Calculated properties

DD-RSH-CAM run on cubic ordered In₀.₂₅Al₀.₇₅As (space group P-43m, #215), C replacing Al (C_Al), alloy with an ordered atomic arrangement (remark: this method missed its lab check) finished: highest stable charge = 1 e
DD-RSH-CAM run on trigonal FOY, Ni replacing Y (Ni_Y) (remark: a further charge may be stable; the carriers may be the host's own; a charge may not be stable; this method missed its lab check) finished: highest stable charge = 2 e, lowest stable charge = -3 e
DD-RSH-CAM run on zinc-blende SZn, Sr replacing Zn (Sr_Zn) finished: highest stable charge = 1 e, lowest stable charge = 0.00 e
DD-RSH-CAM run on cubic ordered Ga₀.₈₇₅Al₀.₁₂₅As (space group F-43m, #216), F in an interstitial position (Fᵢ), alloy with an ordered atomic arrangement (remark: a lower state may be missing; this method missed its lab check) finished: highest stable charge = 1 e, lowest stable charge = -1 e